DFT results

DFT (PBEsol) predicts that Nb2 Sb1 Ti1 (space group Ama2) has a formation energy per atom of -0.37 eV per atom.